| Formula | Symmetry | Theory | Compression modulus [GPa] |
|---|---|---|---|
| Ba8ScHf3Ta4O24 | P4/mmm, tetragonal | r²SCAN | 177 |
| CsCa3SiAs | P4/nmm, tetragonal | r²SCAN | 28 |
| chalcopyrite CuBSe2 | - | r2SCAN+rVV10 | 101 |
| scandium indium selenide ScInSe2 | R-3m, rhombohedral | r2SCAN+rVV10 | 48 |